Simulation summary

DD-PBE0 on HSE06 geometries run on AlN, Li(Al)-Ca(Al) associate, charge 0, spin 1/2, about C1 symmetry, nucleus: N with 4 Al at 1.86 to 1.90 Å, 2.84 Å from the atom with the most spin finished: a_iso(¹⁴N) = 5.05 MHz, axial part b of the ¹⁴N hyperfine interaction (A∥ = a_iso + 2b) = 1.40 MHz, ¹⁴N nuclear quadrupole coupling constant = 0.20 MHz, atomic spin population (Voronoi partitioning) = 0.025 electrons
r2SCAN on HSE06 geometries run on BN (F-43m), C on B's site next to a vacancy of B, charge -1, spin 1/2, about Cs symmetry, nucleus: N with 3 B at 1.51 to 1.52 Å, with the most spin (remark: in a test radical the isotropic part was over 25% off the all-electron value) finished: a_iso(¹⁴N) = 64.6 MHz, axial part b of the ¹⁴N hyperfine interaction (A∥ = a_iso + 2b) = 32.1 MHz